Simulation summary

Calculations on gaseous CH2F (name: fluoromethyl radical) with binary-encounter-Bethe (BEB) theory on G0W0 levels//ωB97X-D3(BJ) (remark: not checked against measurements) yield an electron-impact total ionization cross section (TICS) at 70 eV of 3.72 Å², an electron-impact total ionization cross section (TICS) at 100 eV of 3.83 Å², an electron-impact total ionization cross section (TICS) at 200 eV of 3.31 Å², an electron-impact total ionization cross section (TICS) at 500 eV of 2.08 Å² and an electron-impact total ionization cross section (TICS) at 1000 eV of 1.30 Å². With r2SCAN, we obtain for an extra Rh atom in hydrogenated amorphous silicon, with 10% H (charge +1, mean over cells' lowest sites) (remark: this method missed its lab check; a learned potential made the glass) a minimum interatomic distance to Rh of 2.34 Å. With r2SCAN, we obtain for boundary diffusion of P in fcc Rh along the Σ11 (113)[1-10] symmetric tilt boundary (remark: this method missed its lab check) an energy of P in the substitutional position above its ground-state configuration there of 0.11 eV, an energy difference between the substitutional P–vacancy pair on Rh sites and the most stable state of P there of 1.13 eV and a ΔE of the P interstitial or interstitialcy vs. the most stable P configuration there of 0.00 eV. With transition-state theory with Eckart tunneling on PBE0-D3(BJ)//ωB97X-D3(BJ), we obtain for PtF6 + HBr → PtBrF5 + HF (gas-phase protonolysis) (remark: the same calculation in ωB97M-V missed its lab check on rates; in ωB97M-V at 300 °C it's limited by collisions, so only an upper bound; overstated, as the saddle lies below the reactants; strong spin-orbit coupling is left out) a base-10 logarithm of the limiting high-pressure rate constant k∞ in cm³ molecule⁻¹ s⁻¹ at 100 °C of -9.6, a base-10 logarithm of the limiting high-pressure rate constant k∞ in cm³ molecule⁻¹ s⁻¹ at 200 °C of -9.5, a base-10 logarithm of the limiting high-pressure rate constant k∞ in cm³ molecule⁻¹ s⁻¹ at 300 °C of -9.5 and a base-10 logarithm of the limiting high-pressure rate constant k∞ in cm³ molecule⁻¹ s⁻¹ at 400 °C of -9.4. Calculations on gaseous NbF4(OtBu) (name: (tert-butoxo)tetrafluoroniobium) with ωB97M-V without VV10//ωB97X-D3(BJ) (remark: not checked against measurements) yield a mean static electronic polarisability of 14.2 Å³. Calculations on a gain peak (mostly the rock of CH3 bonded to N; the highest in wavenumber of 3 such) in the infrared difference spectrum (after less before, reacting groups only, field normal to the surface, 20 cm-1 line width) of the step S-H* + Hf(NMe2)4 → S-Hf(NMe2)3* + HNMe2 on Ge(100)-(2×1), with one SH and one H on each dimer, and every SH on the same side of the row (1.3 nm² cell) with r2SCAN+rVV10 (remark: the product may have lower forms) yield a harmonic vibrational wavenumber ν̃ of 1285 1/cm. Calculations on a W atom (in C5O5W; bonded to 5 C, and to 2 Pd of the surface) of reacted W(CO)6 (split into C5O5W (on Pd) and CO (on Pd)) on clean (111) surface of palladium (θ = 0.95 nm⁻²) with PBEsol ΔSCF on r2SCAN+rVV10 geometries (remark: its lab check passed, but had no case like this; its calibration, in a metal, may not carry over; other products may be lower; less sure for a transition metal in a compound) yield a W 4f7/2 binding energy (referenced to the Fermi level, calibrated to one measured line) of 31.02 eV. With HSE06 at r2SCAN's lattice, we obtain for the Al_{Y}-N_{O} complex in bixbyite yttrium oxide (charge +2, C1 symmetry, local vibrational mode: the 2nd highest of 5, shared by the defect's Al and N) (remark: its lab check passed, but had no case like this) an ω_harm of 720 1/cm. Calculations on the B_{Si}-Ga_{Si} complex in 4H-silicon carbide (P6_3mc) (4H polytype, charge -1, spin 1/2, on the hexagonal site of Si and the hexagonal site of Si, about C1 symmetry, nucleus: Si with 4 C at 1.88 to 1.90 Å, 1.89 Å from the atom with the most spin) with DD-PBE0 on HSE06 geometries (remark: the isotropic part lacks core polarization) yield a ²⁹Si isotropic hyperfine coupling constant of 18.1 MHz and an anisotropic ²⁹Si hyperfine constant b (A∥ = a + 2b) of 0.32 MHz. Calculations on an N vacancy plus H close to the interface between Si3N4 and a polar face of Al0.25Ga0.75N (interface 1, a-Si3N4 on the metal face of Al0.25Ga0.75N(0001), 1.2 Å into the Si3N4) with r2SCAN (remark: one site in one model; the passivant doesn't stay bonded at the defect; its depth differs with its charge; not checked against measurements) yield a passivation energy referenced to molecular H2 (negative = exothermic, EF at mid-gap of Al0.25Ga0.75N) of -0.22 eV. Calculations on Rh migration by the vacancy mechanism in MoP (P-6m2) (on P's site, paired with a vacancy of P) with optB86b-vdW on r2SCAN geometries (remark: not checked against measurements; the host rearranges differently round the pair and the lone vacancy) yield a solute–vacancy binding energy (positive = attractive) of 0.38 eV. With HSE06-D3(BJ)//r2SCAN+rVV10 with a CCSD(T) cluster correction, we obtain for the reaction O-SiH3* + OH → O-SiH2(OH)* + H (ligand's substitution by a radical; following O-H* + SiH3(NiPr2) → O-SiH3* + HNiPr2; the grafted Si is bonded to one O of the surface) on α-cristobalite SiO2(101) with 4.9 single silanols per nm² (1.63 nm² cell) (remark: not checked against measurements; no saddle was found) an overall energy barrier including desorption (largest rise from any state to a subsequent one) of 0.04 eV. With r2SCAN+rVV10 on r2SCAN geometries, we obtain for one impact of a neutral 25 eV Ar atom on mixed Cl/F-terminated Si(100)-(2×1) made by exchanging 6.8 Cl per nm² for F on dimers fully capped with one Cl per dimer atom (at normal incidence onto a 0 K slab, aimed 0.1 Å from the highest Si, flight line 0.59 Å from F (height 1.5 Å above the top) and 0.10 Å from Si (at the top)) (remark: not checked against measurements; one trajectory, not a mean) a reaction energy for initial slab + free projectile → relaxed slab + outgoing species at rest of 3.21 eV. Calculations on a single Ga adatom on Ir(111) with transition-state theory on r2SCAN+rVV10 (remark: this method missed its lab check on barriers; only a scale, as the barrier is under 3 kT) yield a jump rate per path along the easiest diffusion direction at 400 °C of 1.9e+11 s⁻¹. With harmonic transition-state theory on r2SCAN+rVV10//rev-vdW-DF2, we obtain for CH3CH2OH(ads) → CH2CH2OH(ads) + H(ads) on Ru(0001) with 1.3 nm⁻² of preadsorbed 1,5-cyclooctadiene (1.59 nm² cell, cod: 1,5-cyclooctadiene) (remark: the same calculation in rev-vdW-DF2 missed its lab check on clean surfaces' barriers) a log10(kf/s⁻¹) at 200 °C of 6.7, a log10(kf/s⁻¹) at 300 °C of 7.6, a log10(kf/s⁻¹) at 400 °C of 8.3 and a log10 kb (s⁻¹ per site, unit coverages) at 300 °C of 5.1. Calculations on Ga-Lu codoped zincblende AlN with 12.5% and 12.5% of the cations replaced, respectively (cell and ions relaxed to zero stress, single Al36Ga6Lu6N48 SQS cell) with r2SCAN+rVV10 yield a crystal volume per cation-sublattice site of 22.34 Å³. Calculations on Rh in place of one Ru atom 2.1 Å below the Al/Ru-terminated RuAl(110) surface with r2SCAN+rVV10 on rescaled rev-vdW-DF2 geometries (remark: the same calculation in rev-vdW-DF2 missed its lab check on pure metals; the slab may have a lower magnetic state) yield an E_sub (Rh replacing Ru, solid Rh and Ru as references) of -1.01 eV and a segregation energy E_seg with respect to the same type of site at a depth of 4.2 Å (negative if this site is favoured) of 0.05 eV. With TASK on r2SCAN geometries, we obtain for heavily doped CdTe (F-43m) with 1.56% substitution of Te by P ([P] = 2.3×10²⁰ cm⁻³) (ordered doping with neutral centers, lattice parameters constrained to undoped r2SCAN+rVV10 values, excluding spin-orbit coupling) (remark: not checked against measurements) an Ω_cell × rms hole–dopant matrix element Mkk′ for k and k′ 0.42 Å⁻¹ apart at 0.12 eV from the band edge of 45 eV Å³. With r2SCAN ΔSCF on r2SCAN+rVV10 geometries, we obtain for an O atom (in C5H5MgO3; bonded to 2 O) of the adsorbed product of the step O-Mg(C5H5)* + O3 → O-Mg(C5H5O3)* (earlier: MgCp2 binds at O-H and loses Cp as CpH) on hydroxylated MgO(111) (13.1 bridging OH/nm²) (θ = 1.09 nm⁻²) (remark: not checked against measurements; the product may have lower forms) an initial-state part of the O 1s shift (relative to O bonded to 2 O in gaseous O3) of -7.60 eV. With harmonic transition-state theory on RPBE//rev-vdW-DF2, we obtain for the reaction Al(N(CH3)2)2* → Al(N(CH3)2)* + N(CH3)2* on Al-terminated θ-CuAl2(001) precovered with 13.7 O per nm² (supercell area of 1.46 nm²) (remark: the surface itself rearranges; the layer rearranges into a lower form than its reference; the layer has a lower arrangement that the search missed; the saddle has no imaginary mode on a rigid slab; counts from the reactant's rearranged layer; may include a further rebuilding of the surface) a log10(kf/s⁻¹) at 200 °C of 12.1, a log10(kf/s⁻¹) at 300 °C of 12.3 and a log10(kf/s⁻¹) at 400 °C of 12.4. Calculations on atomic N on the (10-10) face of β-Si3N4 with 4.5 NH2 and 4.5 NH per nm² (θ = 0.76 nm⁻²) with ωB97M-V//r2SCAN+rVV10 (remark: not checked against measurements; at best metastable, as a reacted form is lower in r2SCAN+rVV10; a bond of the surface opens) yield an adsorption energy, defined as E(adsorbate/surface) − E(surface) − E(free adsorbate) of -1.43 eV and an adsorption energy E_ads, with ½ E(N2) as the adsorbate reference of 3.57 eV. Calculations on the recoil ejection of Cl from the surface of H-terminated Si0.5Ge0.5(100)-(2×1), one H per dimer atom, with Cl replacing H at 4.9 nm⁻² (outward normal impulse on an outermost chlorine atom bound to 1 surface germanium atom, 1.22 nm² simulation cell at 0 K) with PBEsol on r2SCAN geometries (remark: not checked against measurements) yield a rigid dissociation energy for loss of neutral Cl (no atoms relaxed) of 3.83 eV. With r2SCAN+rVV10, we obtain for a surface Al atom (bonded to 3 N, and to P of the adsorbate; 1.7 Å below the adsorbate-free surface's top heavy atom) beside intact adsorbed PH3 on AlN(0001) slab with three F adatoms per four first-layer Al atoms (θ = 1.00 nm⁻²) (remark: the slab has an unscreened polarization field; a bond of the surface opens) a length of the shortest aluminum–nitrogen bond of 1.89 Å, a largest bond length d(Al–N) of 1.91 Å and a substrate–adsorbate bond distance d(Al–P) of 2.45 Å. With LAK on r2SCAN geometries, we obtain for an H atom (neighbours In at 1.81 Å (which has 4 O), In at 1.86 Å (4 O); nearest O at 2.15 and 2.73 Å) at interstitial H (charge -1; as H on metal; nearest metals In at 1.8 Å, In at 1.9 Å, In at 3.1 Å, In at 3.3 Å and Ga at 3.4 Å) in amorphous In-Ga-Zn oxide (In:Ga:Zn = 3:1:1) (remark: such values missed their lab check, which had only other elements; a learned potential made the glass; usually not the lowest form at this charge) a nuclear quadrupole coupling constant C_Q of ²H of 0.064 MHz and an asymmetry parameter η of the electric field gradient tensor of 0.31. With DD-r2SCAN, we obtain for a Ge_{La} center in hexagonal lanthanum oxide (total spin moment of 0 μB in the -1 charge state and 1 μB in the -2 charge state) (remark: one charge is never the lowest (negative U); one vibration describes it poorly; from an extrapolated curve; such barriers missed their lab check, and real ones can be far lower) an electron capture barrier Eb (classical, CCD, initial charge state q = -1) of 0.37 eV and a Marcus barrier for electron capture in charge state -1 of 0.22 eV. With rev-vdW-DF2, we obtain for adsorbed SiH2Cl on the Si-terminated tetragonal-phase MoSi2(112) slab with a preadsorbed PF3 coverage of 4.0 nm⁻² (supercell area of 1.24 nm²) (remark: the surface itself rearranges; the layer rearranges into a lower form than its reference; an adsorbed state may be short-lived; the layer has a lower arrangement that the search missed; the search may have missed a lower arrangement of the layer) a Bader charge on the adsorbate (net) of 0.02 e, a change in work function due to adsorption of -0.04 eV and a highest unscaled harmonic adsorbate frequency ω_max of 2185 1/cm. Calculations on the reaction SiH3CH3* → CH3* + SiH3* on Si-terminated NbSi2(10-12) precovered with 6.5 Br per nm² (1.53 nm² cell) with r2SCAN+rVV10//rev-vdW-DF2 (remark: the same calculation in rev-vdW-DF2 missed its lab check on clean surfaces' barriers; the surface itself rearranges; the layer rearranges into a higher form than its reference, and a lower one may exist; the clean surface was searched harder than the layer; it binds differently on the clean surface) yield a ΔETS relative to the clean surface (gas-phase reference for both) of 1.18 eV. Calculations on the dissociation of CH3NH* into CH3N* and H* on the Si-terminated HfSi(210) surface (lattice parameters b < c < a) with RPBE//rev-vdW-DF2 (remark: not checked against measurements) yield a ΔEr (each adsorbed species calculated separately) of -0.42 eV. With r2SCAN, we obtain for zirconium nitride (Fm-3m) (uniaxial strain ⊥ (110), zero transverse strain) (remark: past the first instability in r2SCAN) an E_strain at tensile strain ε = 18% of 381.2 meV per atom, an E_strain at tensile strain ε = 21% of 485.6 meV per atom, an E_strain at tensile strain ε = 24% of 593.8 meV per atom, an E_strain at tensile strain ε = 27% of 703.1 meV per atom, an E_strain at tensile strain ε = 30% of 812.2 meV per atom and an E_strain at tensile strain ε = 33% of 920.3 meV per atom. Calculations on a Ga atom (bonded to 5 O; 2.92 Å from the defect) at interstitial H (charge -1; as a hydroxyl; nearest metals Ga at 2.5 Å, Ga at 2.6 Å, Ga at 2.9 Å, Ga at 3.2 Å and Ga at 3.2 Å) in amorphous Ga2O3 with LAK on r2SCAN geometries (remark: such values missed their lab check; a learned potential made the glass; it may ionize in a larger cell; metals trap two of the electrons) yield a ⁷¹Ga quadrupolar coupling constant C_Q of 26.4 MHz. Calculations on the ligand transfer F* + BCl3 → Cl* + BFCl2, which hands Cl to a top La atom (originally bonded to 9 F; already with 2 Cl in place of as many F) on LaF3(0001) surface (1.33 nm² supercell) with ωB97M-V//r2SCAN+rVV10 (remark: r2SCAN+rVV10 missed its lab check on barriers; a more strongly bound state lies off this path; other bonds change too; the saddle may be that of another motion) yield an overall barrier including desorption (largest rise from any state to a later one) of 0.53 eV. With r2SCAN molecular dynamics, we obtain for the N primary knock-on atom (PKA) in gallium nitride (P6_3mc) (wurtzite phase, primary knock-on atom with 4 Ga nearest neighbors, 192-atom simulation cell, T = 0 K, initial velocity along [-0.79 -0.21 1 -0.34], 40° from the vector to a nearest neighbor, aimed 1.2 Å wide of the Ga atom 1.5 Å ahead, one 42.8 eV recoil event) a potential energy increase ΔU with respect to the ideal lattice after 2.32 fs of 3.27 eV, a potential energy increase ΔU with respect to the ideal lattice after 3.73 fs of 8.02 eV, a potential energy increase ΔU with respect to the ideal lattice after 5.2 fs of 11.71 eV, a potential energy increase ΔU with respect to the ideal lattice after 7.88 fs of 11.46 eV, a potential energy increase ΔU with respect to the ideal lattice after 11.75 fs of 15.09 eV and a potential energy increase ΔU with respect to the ideal lattice after 17.07 fs of 17.08 eV.